Calculated properties

isolated system of one neutral calcium atom and one neutral iron atom, pair energy minus the sum of the isolated-atom energies, lowest state found by scalar-relativistic ωB97M-V (remark: not checked against measurements) → interaction energy (0.5 Å apart) 992.6 eV, interaction energy (0.6 Å apart) 531.6 eV, interaction energy (0.7 Å apart) 287.2 eV, interaction energy (0.8 Å apart) 163.8 eV, interaction energy (0.9 Å apart) 97.94 eV, interaction energy (1 Å apart) 60.53 eV
isolated system of one neutral platinum atom and one neutral lead atom, pair energy minus the sum of the isolated-atom energies, lowest state found by scalar-relativistic CCSD(T) (remark: not checked against measurements; lacks spin-orbit coupling, which matters here) → interaction energy (1.2 Å apart) 161.7 eV, interaction energy (1.3 Å apart) 104.9 eV, interaction energy (1.4 Å apart) 67.75 eV, interaction energy (1.5 Å apart) 42.55 eV, interaction energy (1.6 Å apart) 25.50 eV, interaction energy (1.8 Å apart) 7.015 eV
isolated system of one neutral oxygen atom and one neutral gold atom, pair energy minus the sum of the isolated-atom energies, lowest state found by scalar-relativistic r²SCAN (remark: not checked against measurements) → interaction energy (1.1 Å apart) 34.76 eV, interaction energy (1.2 Å apart) 18.97 eV, interaction energy (1.3 Å apart) 9.328 eV, interaction energy (1.4 Å apart) 3.596 eV, interaction energy (1.5 Å apart) 0.321 eV, interaction energy (1.6 Å apart) -1.437 eV
isolated system of one neutral carbon atom and one neutral potassium atom, pair energy minus the sum of the isolated-atom energies, lowest state found by scalar-relativistic ωB97M-V (remark: not checked against measurements) → interaction energy (1.4 Å apart) 4.961 eV, interaction energy (1.5 Å apart) 3.395 eV, interaction energy (1.6 Å apart) 2.235 eV, interaction energy (1.8 Å apart) 0.496 eV, interaction energy (2 Å apart) -1.076 eV, interaction energy (2.2 Å apart) -1.867 eV
isolated system of one neutral lithium atom and one neutral chlorine atom, pair energy minus the sum of the isolated-atom energies, lowest state found by scalar-relativistic CCSD(T) (remark: not checked against measurements) → interaction energy (0.9 Å apart) 29.28 eV, interaction energy (1 Å apart) 19.68 eV, interaction energy (1.1 Å apart) 12.10 eV, interaction energy (1.2 Å apart) 6.485 eV, interaction energy (1.3 Å apart) 2.504 eV, interaction energy (1.4 Å apart) -0.235 eV
isolated system of one neutral copper atom and one neutral palladium atom, pair energy minus the sum of the isolated-atom energies, lowest state found by scalar-relativistic Hartree-Fock (remark: not checked against measurements) → interaction energy (0.7 Å apart) 589.7 eV, interaction energy (0.8 Å apart) 348.6 eV, interaction energy (0.9 Å apart) 215.8 eV, interaction energy (1 Å apart) 136.3 eV, interaction energy (1.1 Å apart) 86.61 eV, interaction energy (1.2 Å apart) 55.52 eV
an isolated pair of neutral P and Bi atoms, lowest electronic state found, relative to the separate atoms by scalar-relativistic MP2 (remark: not checked against measurements) → interaction energy (0.5 Å apart) 1831.6 eV, interaction energy (0.6 Å apart) 1047.4 eV, interaction energy (0.7 Å apart) 631.6 eV, interaction energy (0.8 Å apart) 386.4 eV, interaction energy (0.9 Å apart) 241.2 eV
isolated system of one neutral lithium atom and one neutral strontium atom, pair energy minus the sum of the isolated-atom energies, lowest state found by scalar-relativistic MP2 (remark: not checked against measurements) → interaction energy (0.8 Å apart) 76.39 eV, interaction energy (0.9 Å apart) 52.88 eV, interaction energy (1 Å apart) 37.05 eV, interaction energy (1.1 Å apart) 26.14 eV, interaction energy (1.2 Å apart) 18.65 eV, interaction energy (1.8 Å apart) 4.006 eV
isolated system of one neutral sulfur atom and one neutral chlorine atom, pair energy minus the sum of the isolated-atom energies, lowest state found by scalar-relativistic Hartree-Fock (remark: not checked against measurements) → interaction energy (0.45 Å apart) 910.6 eV, interaction energy (0.5 Å apart) 679.1 eV, interaction energy (0.6 Å apart) 407.3 eV, interaction energy (0.7 Å apart) 264.4 eV, interaction energy (0.8 Å apart) 178.9 eV, interaction energy (0.9 Å apart) 121.0 eV
an isolated pair of neutral Fe and Lu atoms, lowest electronic state found, relative to the separate atoms by scalar-relativistic CCSD(T) (remark: not checked against measurements) → interaction energy (0.3 Å apart) 10130.1 eV, interaction energy (0.35 Å apart) 6719.2 eV, interaction energy (0.4 Å apart) 4534.3 eV, interaction energy (0.8 Å apart) 359.6 eV, interaction energy (0.9 Å apart) 203.2 eV, interaction energy (1 Å apart) 118.0 eV
an isolated pair of neutral S and Ru atoms, lowest electronic state found, relative to the separate atoms by scalar-relativistic ωB97M-V (remark: not checked against measurements) → interaction energy (0.6 Å apart) 739.2 eV, interaction energy (0.7 Å apart) 449.0 eV, interaction energy (0.8 Å apart) 278.3 eV, interaction energy (0.9 Å apart) 168.5 eV, interaction energy (1 Å apart) 101.1 eV, interaction energy (1.1 Å apart) 61.03 eV
isolated system of one neutral ruthenium atom and one neutral iridium atom, pair energy minus the sum of the isolated-atom energies, lowest state found by scalar-relativistic Hartree-Fock (remark: not checked against measurements) → interaction energy (0.9 Å apart) 405.6 eV, interaction energy (1 Å apart) 243.6 eV
isolated system of one neutral mercury atom and one neutral thallium atom, pair energy minus the sum of the isolated-atom energies, lowest state found by scalar-relativistic Hartree-Fock (remark: not checked against measurements) → interaction energy (0.45 Å apart) 8389.5 eV, interaction energy (0.5 Å apart) 5852.5 eV, interaction energy (0.6 Å apart) 3103.3 eV, interaction energy (0.7 Å apart) 1770.0 eV, interaction energy (0.8 Å apart) 1052.4 eV, interaction energy (0.9 Å apart) 648.4 eV
isolated system of one neutral aluminum atom and one neutral rhodium atom, pair energy minus the sum of the isolated-atom energies, lowest state found by scalar-relativistic LDA (remark: not checked against measurements) → interaction energy (1.1 Å apart) 54.94 eV, interaction energy (1.2 Å apart) 32.19 eV, interaction energy (1.3 Å apart) 18.11 eV, interaction energy (1.4 Å apart) 9.337 eV, interaction energy (1.5 Å apart) 3.801 eV, interaction energy (1.6 Å apart) 0.282 eV
an isolated pair of neutral Si atoms, lowest electronic state found, relative to the separate atoms by scalar-relativistic CCSD(T) (remark: not checked against measurements) → interaction energy (0.4 Å apart) 957.7 eV, interaction energy (0.45 Å apart) 743.1 eV, interaction energy (0.5 Å apart) 552.3 eV, interaction energy (0.6 Å apart) 309.7 eV, interaction energy (0.7 Å apart) 184.1 eV, interaction energy (0.8 Å apart) 115.7 eV
an isolated pair of neutral He atoms, lowest electronic state found, relative to the separate atoms by scalar-relativistic MP2 (remark: the same calculation in r2SCAN missed its lab check on noble gases' repulsion below 80 eV) → interaction energy (2.2 Å apart) 0.018 eV
an isolated pair of neutral Ne and Cs atoms, lowest electronic state found, relative to the separate atoms by scalar-relativistic PBE0 (remark: not checked against measurements) → interaction energy (0.2 Å apart) 9721.5 eV, interaction energy (0.25 Å apart) 5991.2 eV, interaction energy (0.3 Å apart) 3979.9 eV, interaction energy (0.4 Å apart) 1974.1 eV, interaction energy (0.45 Å apart) 1428.1 eV, interaction energy (0.5 Å apart) 1057.2 eV
isolated system of one neutral scandium atom and one neutral tungsten atom, pair energy minus the sum of the isolated-atom energies, lowest state found by scalar-relativistic PBE0 (remark: not checked against measurements; lacks spin-orbit coupling, which matters here) → interaction energy (1.6 Å apart) 4.686 eV, interaction energy (1.8 Å apart) 0.017 eV, interaction energy (2 Å apart) -1.297 eV
an isolated pair of neutral N and S atoms, lowest electronic state found, relative to the separate atoms by scalar-relativistic r²SCAN (remark: not checked against measurements) → interaction energy (0.8 Å apart) 67.18 eV, interaction energy (0.9 Å apart) 35.01 eV, interaction energy (1 Å apart) 16.09 eV, interaction energy (1.1 Å apart) 5.360 eV, interaction energy (1.2 Å apart) -0.473 eV, interaction energy (1.3 Å apart) -3.413 eV
isolated system of one neutral gallium atom and one neutral lead atom, pair energy minus the sum of the isolated-atom energies, lowest state found by scalar-relativistic MP2 (remark: not checked against measurements; lacks spin-orbit coupling, which matters here) → interaction energy (1.1 Å apart) 133.4 eV, interaction energy (1.2 Å apart) 83.94 eV, interaction energy (1.3 Å apart) 53.28 eV, interaction energy (1.4 Å apart) 33.95 eV, interaction energy (1.5 Å apart) 21.56 eV, interaction energy (1.6 Å apart) 13.53 eV
isolated system of one neutral barium atom and one neutral mercury atom, pair energy minus the sum of the isolated-atom energies, lowest state found by scalar-relativistic PBE0 (remark: not checked against measurements) → interaction energy (1.5 Å apart) 47.07 eV, interaction energy (1.6 Å apart) 32.63 eV, interaction energy (1.8 Å apart) 16.23 eV, interaction energy (2 Å apart) 8.438 eV, interaction energy (2.2 Å apart) 4.581 eV, interaction energy (2.4 Å apart) 2.506 eV
isolated system of one neutral silver atom and one neutral cesium atom, pair energy minus the sum of the isolated-atom energies, lowest state found by scalar-relativistic ωB97M-V (remark: not checked against measurements) → interaction energy (0.8 Å apart) 722.0 eV, interaction energy (0.9 Å apart) 459.1 eV, interaction energy (1 Å apart) 289.2 eV, interaction energy (1.1 Å apart) 183.2 eV, interaction energy (1.2 Å apart) 117.6 eV, interaction energy (1.3 Å apart) 76.69 eV
an isolated pair of neutral He and Pb atoms, lowest electronic state found, relative to the separate atoms by scalar-relativistic r²SCAN (remark: not checked against measurements; lacks spin-orbit coupling, which matters here) → interaction energy (2 Å apart) 0.460 eV, interaction energy (2.2 Å apart) 0.185 eV, interaction energy (2.4 Å apart) 0.064 eV, interaction energy (2.6 Å apart) 0.015 eV
isolated system of one neutral scandium atom and one neutral barium atom, pair energy minus the sum of the isolated-atom energies, lowest state found by scalar-relativistic CCSD(T) (remark: not checked against measurements) → interaction energy (1.6 Å apart) 21.10 eV, interaction energy (1.8 Å apart) 10.48 eV, interaction energy (2.6 Å apart) 0.880 eV
isolated system of one neutral nitrogen atom and one neutral bismuth atom, pair energy minus the sum of the isolated-atom energies, lowest state found by scalar-relativistic MP2 (remark: not checked against measurements; lacks spin-orbit coupling, which matters here) → interaction energy (1.4 Å apart) 7.250 eV, interaction energy (1.5 Å apart) 2.146 eV, interaction energy (1.6 Å apart) -0.933 eV, interaction energy (1.8 Å apart) -3.640 eV, interaction energy (2 Å apart) -1.583 eV
isolated system of one neutral tin atom and one neutral iodine atom, pair energy minus the sum of the isolated-atom energies, lowest state found by scalar-relativistic CCSD(T) (remark: not checked against measurements) → interaction energy (1.5 Å apart) 40.11 eV, interaction energy (1.6 Å apart) 26.93 eV, interaction energy (1.8 Å apart) 11.13 eV, interaction energy (2 Å apart) 3.261 eV, interaction energy (2.2 Å apart) -0.538 eV, interaction energy (2.4 Å apart) -2.223 eV
isolated system of one neutral chlorine atom and one neutral tin atom, pair energy minus the sum of the isolated-atom energies, lowest state found by scalar-relativistic r²SCAN (remark: not checked against measurements) → interaction energy (0.6 Å apart) 913.0 eV, interaction energy (0.7 Å apart) 543.0 eV, interaction energy (0.8 Å apart) 328.6 eV, interaction energy (0.9 Å apart) 207.4 eV, interaction energy (1 Å apart) 136.0 eV, interaction energy (1.1 Å apart) 91.09 eV
isolated system of one neutral bromine atom and one neutral krypton atom, pair energy minus the sum of the isolated-atom energies, lowest state found by scalar-relativistic Hartree-Fock (remark: not checked against measurements) → interaction energy (0.7 Å apart) 641.1 eV, interaction energy (0.8 Å apart) 393.7 eV, interaction energy (0.9 Å apart) 256.9 eV, interaction energy (1 Å apart) 173.6 eV, interaction energy (1.1 Å apart) 118.6 eV, interaction energy (1.2 Å apart) 81.39 eV
an isolated pair of neutral H and He atoms, lowest electronic state found, relative to the separate atoms by scalar-relativistic Hartree-Fock (remark: not checked against measurements) → interaction energy (0.6 Å apart) 6.588 eV, interaction energy (0.7 Å apart) 4.935 eV, interaction energy (0.8 Å apart) 3.768 eV, interaction energy (0.9 Å apart) 2.887 eV, interaction energy (1 Å apart) 2.207 eV, interaction energy (1.1 Å apart) 1.679 eV
isolated system of one neutral yttrium atom and one neutral mercury atom, pair energy minus the sum of the isolated-atom energies, lowest state found by scalar-relativistic CCSD(T) (remark: not checked against measurements; less sure, as one determinant describes the pair poorly) → interaction energy (2.2 Å apart) 2.927 eV, interaction energy (2.6 Å apart) 0.476 eV
isolated system of one neutral zirconium atom and one neutral lutetium atom, pair energy minus the sum of the isolated-atom energies, lowest state found by scalar-relativistic Hartree-Fock (remark: not checked against measurements) → interaction energy (0.35 Å apart) 9579.4 eV, interaction energy (0.4 Å apart) 6563.3 eV, interaction energy (0.45 Å apart) 4623.2 eV, interaction energy (0.5 Å apart) 3285.1 eV, interaction energy (0.6 Å apart) 1707.6 eV, interaction energy (0.7 Å apart) 964.0 eV
isolated system of one neutral rhodium atom and one neutral osmium atom, pair energy minus the sum of the isolated-atom energies, lowest state found by scalar-relativistic Hartree-Fock (remark: not checked against measurements) → interaction energy (0.9 Å apart) 403.1 eV, interaction energy (1 Å apart) 242.2 eV